Simulation summary

[WC] Zr6AuBi2 (P31m): density of states within about 0.4 eV of the Fermi energy = 0.777 states/eV per atom
[r2SCAN+rVV10] γ-molybdenum monocarbide (P-6m2), substitutional Ni impurity at the Mo site (Ni_{Mo}), 1/18 substitution: density of states within about 0.4 eV of the Fermi energy = 0.287 states/eV per atom
[PBEsol+D3(BJ)] Mg2LaZn4 (I4/mmm), (100) surface, 10.4 Å thin film (remark: doubtful): density of states within about 0.2 eV of the Fermi energy = 0.517 states/eV per atom
[PBEsol] ScNbSi (I4/mmm), (100) surface, 3.8 Å thin film: vacuum work function = 3.64 eV
[r2SCAN+D3(BJ)] 3R-tungsten(IV) sulfide (R3m): Voigt–Reuss–Hill shear modulus = 43.86 GPa, Young's modulus E in the Hill approximation = 106.8 GPa, stiffness matrix element C11 = 258.9 GPa, stiffness matrix element C12 = 60.54 GPa, stiffness matrix element C13 = 13.17 GPa, stiffness matrix element C33 = 50.97 GPa; vs observed: WS2 (P63/mmc): Young's modulus = 302.4 GPa (monolayer)
[r2SCAN] Sr2Sb (I4/mmm), (100) surface, 9.9 Å thin film: mean distance to the closest neighbouring atom = 3.331 angstrom, vertical distance between the film's topmost and bottommost nuclei = 8.991 angstrom, shortest nearest-neighbor distance = 3.170 angstrom
[PBEsol] V2Ru3Ge2 (R3m): enthalpy of formation = -0.35 eV atom⁻¹
[r2SCAN+D3(BJ)] ordered Al0.75Ga0.25Se0.5S0.5 (Cm): ρ = 3.207 g/cc, mean distance to the closest neighbouring atom = 2.347 angstrom, a-axis lattice constant = 10.01 angstrom, unit-cell parameter b = 3.678 angstrom, unit cell dimension c = 10.92 angstrom, ∠(a, c) of the conventional cell = 106.3 °